| Crystal | Space group | Theory | Result |
|---|---|---|---|
| Y2O2Te | Fddd | DFT-r2SCAN | rms vibrational amplitude of yttrium along a single axis at T = 0 K 0.038 Å; rms vibrational amplitude of oxygen along a single axis at T = 0 K 0.055 Å; rms vibrational amplitude of tellurium along a single axis at T = 0 K 0.038 Å |
| γ-Ge3N4 | Fd-3m | DFT-r2SCAN | rms vibrational amplitude of germanium along a single axis at T = 0 K 0.032 Å; rms vibrational amplitude of nitrogen along a single axis at T = 0 K 0.047 Å |